Computed values

## wurtzite-derived BeSiN$_2$, molybdenum substitutional on silicon, 1 in every 8 substituted
PET-OMat-S (machine-learned potential) results
energy of substitution: 4.79 eV

## tetragonal RbBC$_4$N$_4$ (I4$_1$/a), germanium substitutional on boron, 1 in every 4 substituted
BEEF-vdW results
remark: doubtful: it includes the strain energy of another functional's geometry
energy of substitution: 4.48 eV